DFT results

formula, space group, system, theory, remark, CBM depth below vacuum [eV], observed
(11-20) Ge3Si surface, P3m1, "hydrogen-terminated film, 4.0 Å thick", optB88-vdW, -, 3.04, -
HfO2 (hafnium(IV) oxide), P42/nmc, "(100) slab, 7.1 Å thick film", DFT (PBEsol), -, 2.17, HfO2 (phase not stated): electron affinity 2.5 eV
indium gallium sulfide InGaS2, P3m1, "2D sheet, 2-layer stack", r2SCAN+D3(BJ), -, 4.55, -
AlN (aluminium nitride), Fm-3m, "(001) slab, 6.1 Å thick film", DFT (PBEsol), -, 1.70, "AlN (wurtzite, P63mc): electron affinity 1.9 eV (298 K)"
2H-WSSe, -, "2D sheet, 1 ML", PBE+D3(BJ), doubtful, 3.23, -
zinc lead oxide ZnPbO2, -, 2D sheet, DFT-LDA, doubtful, 2.47, -
(10-10) alpha-disodium disulfide surface, P-62m, 4.4 Å thick film, DFT (PBEsol), -, 2.41, -
(11-20) CdZrCSe surface, P3m1, 4.0 Å thick film, DFT-LDA, -, 3.01, -
InTe (indium(II) telluride), I4/mcm, "(101) slab, 5.4 Å thick film", DFT (PBE), -, 4.06, -
AlSb (aluminium antimonide), -, "(110) slab, 4.4 Å thick film", HSEsol, -, 3.62, "electron affinity 3.65 eV (single crystal, (110) face, photoelectric threshold minus gap)"
Ga2Al2SiO8, C2/m, "(001) surface, 14.9 Å film", PBE0, -, 3.89, -
platinum palladium sulfide PtPdS4, P2/m, "2D sheet, 2-layer stack", rev-vdW-DF2, -, 5.51, -